Simulation summary

FeAl5 (I4/mcm), neutral Fe vacancy, 24-atom cell by r²SCAN → mean outward displacement of first-shell atoms from the defect site 0.047 Å, max. displacement of host atoms 0.076 Å
orthorhombic Ca₂O₃V (Immm, no. 71), neutral Ca vacancy, 36-atom cell by r²SCAN+D3(BJ) (remark: doubtful) → calculated max. energy gap near E_F 0.805 eV
tetragonal MnSi₂V₅ (P4̄m2, no. 115) by PBEsol → atomic volume 12.1 A^3/atom
Cu2ZnGeTe4 (I-4), Hf substituting for Zn, 1 in 4 by HSE06 (remark: doubtful) → total spin magnetic moment of the cell 0.250 μ_B, maximum local spin moment 0.084 μ_B
trigonal PtSe₂Te₂Zr (P3̄m1, no. 164), neutral Se vacancy, 24-atom cell, from the pure elements by r²SCAN+D3(BJ) → defect formation enthalpy ΔH_f 3.87 eV
tetragonal BeP₂ (P4₁2₁2, no. 92), (0 0 1)-oriented surface, 4.2 Å film by r²SCAN → calculated energy gap 1.57 eV
monoclinic Ga₆SSe₅ (Cm, no. 8) by rVV10 → ΔH_f -0.59 eV atom⁻¹
Co₃GeHf₂, (10-10) film, about 9 Å thick (on the ordered crystal's own axes), with Ni for the outermost Co by HSE06 → work function Φ 4.08 eV
hexagonal Ga₅IrZr₃ (P6̄2m, no. 189), (101̄0)-oriented surface, 11.5 Å film by PBEsol → density of states within about 0.2 eV of the Fermi energy 0.298 states/eV per atom
monoclinic Ba₄Br₅Sb (C2/m, no. 12), (1 1 0)-oriented surface, 19.0 Å film by HSE06 → calculated energy gap 2.18 eV
orthorhombic AlGaInSb₃ (Amm2, no. 38), (0 1 0)-oriented surface, 8.7 Å film by HSE06 → density of states within about 0.2 eV of the Fermi energy 0.244 states/eV per atom
monoclinic Rh₅Sn (C2/m, no. 12) by PET-OMat-S (machine-learned potential) → wavenumber of the lowest-lying optical phonon at the Brillouin zone centre (negative if imaginary) 116.3 cm-1
triclinic HgS₄Se₂Zn₅ (P1, no. 1), neutral S vacancy (site 4 of 4), 24-atom cell, from the pure elements by r²SCAN → defect formation enthalpy ΔH_f 2.07 eV
MgAgSn (I4/mmm), (110) surface, 9.0 Å film by r²SCAN+SOC → work function Φ 3.98 eV
tetragonal Au₂LaY₃ (P4/mmm, no. 123) by MACE-MPA-0 (machine-learned potential) → atomic volume 27.4 A^3/atom
rhombohedral SeTe₂ (R3m, no. 160), sheet, 1 layer by r²SCAN+D4 → ΔH_f 0.13 eV atom⁻¹